compound  space group  case  theory  remark  ¹⁷O isotropic hyperfine coupling constant [MHz]  ¹⁷O anisotropic HFCC A_aniso (A∥ = A_iso + 2A_aniso) [MHz]  ¹⁷O quadrupole coupling constant [MHz]  spin density integrated over the atom's Voronoi cell [electrons]
m-hafnia  -  interstitial N atom next to Sn on the Hf site, charge +2, spin 1/2, about C1 symmetry, nucleus: O with 1 N at 1.37 Å and 3 Hf at 2.24 to 2.41 Å, 1.37 Å from the atom with the most spin  PBEsol on HSE06 geometries  -  -6.10  -20.7  -11.1  0.116
monoclinic zirconium dioxide  No. 14  Te on the O site, charge +1, spin 1/2, on the O site with 3 Zr at a mean 2.09 Å, about C1 symmetry, nucleus: O with 3 Zr at 2.05 to 2.31 Å, 2.64 Å from the atom with the most spin  PBEsol on HSE06 geometries  this charge is never the stable one  -14.5  -14.6  -0.48  0.099
theta-aluminum oxide  -  interstitial H atom next to Ga on the Al site, charge 0, spin 1/2, on the Al site with 4 O at a mean 1.77 Å, about C1 symmetry, nucleus: O with 1 H at 1.49 Å and 3 Al at 1.79 to 1.93 Å, 1.49 Å from the atom with the most spin  PBEsol on HSE06 geometries  this charge is never the stable one  -127  -29.5  0.65  0.185